Simulation summary

Crystal; Symmetry; Functional; Result
Ti4AlC2Se; P-6m2; r²SCAN; mean ε2 over 800–2500 nm (interband only, no Drude term) 34
Sc3MgRh2; P4/mmm; r²SCAN; formation energy per atom -0.73 eV/atom